Calculated properties

r²SCAN+rVV10 gives pseudomorphic Os on bare θ-TaN(0001), ending in Ta (1 monolayer) (remark: the slab's magnetism may be an artefact) an electronic work function (EWF) of 4.55 eV, a min. distance, first deposited layer to substrate tantalum atoms of 2.63 Å, a net Bader charge per atom of the first layer of -0.64 e, an abs(μ_spin) per atom (Hirshfeld, top layer) of 0.00 μ_B and a top-layer d-band center, εd − EF of -0.85 eV. RPBE on rescaled r²SCAN geometries predicts that a free-standing (001) nanofilm (thickness 1.07 nm) of titanium disilicide [Fddd, no. 70] (5-atomic-layer slab with an ordered overlayer of 5.1 H atoms per nm² adsorbed on its upper surface, axes chosen so that a < b < c) (remark: this method missed its lab check on elements' work functions) has an electron work function W, mean of the top and bottom sides of 3.72 eV. PBEsol on rescaled r²SCAN geometries gives a free-standing 0.67 nm thick (111) film of Ir [Fm-3m] (3 atomic layers, with 7.8 F atoms/nm² adsorbed in an ordered layer on the top face) (remark: this method missed its lab check on elements' work functions) an electron work function W, mean of the top and bottom sides of 6.33 eV. rev-vdW-DF2 gives CH₂CHCH₂/IrSi(011), Si-terminated (axes b < a < c) (surface cell area 1.57 nm²) a surface work function at 7.0 adsorbates/nm² of 4.36 eV, a mean net charge per adsorbate from Bader analysis, coverage 7.0 per nm² of -0.51 e, a surface work function at 7.6 adsorbates/nm² of 4.34 eV and a mean net charge per adsorbate from Bader analysis, coverage 7.6 per nm² of -0.50 e. rev-vdW-DF2 gives an adsorbed layer of nitrogen atoms on the Si termination of hexagonal-phase MoSi₂(101̄1) (surface cell area 1.07 nm²) (remark: the surface itself rearranges; a forced packing, past saturation) a surface work function at 15.0 adsorbates/nm² of 5.48 eV and a mean net charge per adsorbate from Bader analysis, coverage 15.0 per nm² of -2.02 e. RPBE on rescaled r²SCAN geometries predicts that a free-standing 0.7 nm thick (10-10) film of Ru [P63/mmc] (6 atomic layers, both faces Ru-terminated and cut 0.78 Å above the next layer, with 8.7 H atoms/nm² adsorbed in an ordered layer on the top face) (remark: this method missed its lab check on elements' work functions) has an electron work function W, mean of the top and bottom sides of 4.98 eV. r²SCAN+rVV10 predicts that one Cu atom on free-standing graphene with a divacancy rebuilt as three pentagons and three heptagons (where it lands, in a periodic sheet of 70 atoms) has a work function of the face carrying the atom of 4.32 eV. rev-vdW-DF2 gives a layer of adsorbed SiF on Ni/Si-terminated NiSi(010) (lattice parameters b < a < c) (surface cell area 1.16 nm²) a surface work function at 10.4 adsorbates/nm² of 6.29 eV, a mean net charge per adsorbate from Bader analysis, coverage 10.4 per nm² of 0.18 e, a surface work function at 12.1 adsorbates/nm² of 6.61 eV, a mean net charge per adsorbate from Bader analysis, coverage 12.1 per nm² of 0.14 e, a surface work function at 13.0 adsorbates/nm² of 6.65 eV and a mean net charge per adsorbate from Bader analysis, coverage 13.0 per nm² of 0.14 e. r²SCAN+rVV10 gives pseudomorphic Pd/Fe(100) (3 ML film) an electronic work function (EWF) of 5.11 eV, a min. distance, first deposited layer to substrate iron atoms of 2.56 Å, a net Bader charge per atom of the first layer of -0.34 e, an abs(μ_spin) per atom (Hirshfeld, top layer) of 0.34 μ_B and a top-layer d-band center, εd − EF of -1.66 eV. rev-vdW-DF2 gives an adsorbed layer of CH on Si-terminated NiSi₂(111) (surface cell area 1.15 nm²) (remark: the surface itself rearranges) a surface work function at 5.2 adsorbates/nm² of 4.40 eV, a mean net charge per adsorbate from Bader analysis, coverage 5.2 per nm² of -1.57 e, a surface work function at 9.5 adsorbates/nm² of 4.18 eV, a mean net charge per adsorbate from Bader analysis, coverage 9.5 per nm² of -1.59 e, a surface work function at 10.4 adsorbates/nm² of 3.96 eV and a mean net charge per adsorbate from Bader analysis, coverage 10.4 per nm² of -1.57 e. PBEsol on rescaled r²SCAN geometries predicts that a free-standing (110) nanofilm (thickness 1.05 nm) of ruthenium aluminide [Pm3̄m, no. 221] (5 monolayers) (remark: this method missed its lab check on elements' work functions) has a workfunction ϕ of 4.83 eV. rev-vdW-DF2 gives CHC/γ-TiAl(110) (Al-terminated) (surface cell area 1.37 nm²) a surface work function at 0.7 adsorbates/nm² of 4.16 eV, a mean net charge per adsorbate from Bader analysis, coverage 0.7 per nm² of -2.66 e, a surface work function at 2.9 adsorbates/nm² of 3.88 eV, a mean net charge per adsorbate from Bader analysis, coverage 2.9 per nm² of -2.70 e, a surface work function at 4.4 adsorbates/nm² of 3.75 eV and a mean net charge per adsorbate from Bader analysis, coverage 4.4 per nm² of -2.69 e.